In3Al3N4P2 (space group P1); MN15-L; calculated highest occupied to lowest unoccupied eigenvalue gap: 0.000 eV
In6N2P3As (space group Cm), neutral V_P center (site 1 of 2), 36-site supercell; r²SCAN; calculated highest occupied to lowest unoccupied eigenvalue gap: 0.000 eV
La5Ru3Al2 (space group I213), Ir substituting for Ru, 1 in 12; HSE; calculated highest occupied to lowest unoccupied eigenvalue gap: 0.000 eV
La6SiGe2Se3 (space group P-1), Sb_Ge center, 1 out of 6; HSE; calculated highest occupied to lowest unoccupied eigenvalue gap: 0.000 eV
TaTe3 (space group P2_1/m), neutral V_Ta center (site 1 of 2), 32-site supercell; N12; calculated highest occupied to lowest unoccupied eigenvalue gap: 0.000 eV
BaSrGeO4 (space group P2_1/m), La_Ba center, dopant: La, 25%; r²SCAN+D3(BJ)-ATM; calculated highest occupied to lowest unoccupied eigenvalue gap: 0.000 eV
Mo3Te4 (space group R-3); AM05 (remark: doubtful); calculated highest occupied to lowest unoccupied eigenvalue gap: 0.065 eV
Mg2YBiO6 (space group R3), neutral Y vacancy, 40-atom cell; DD-r²SCANH; calculated highest occupied to lowest unoccupied eigenvalue gap: 3.395 eV; M_tot per cell: 3 Bohr magnetons; largest on-site spin moment: 0.719 Bohr magnetons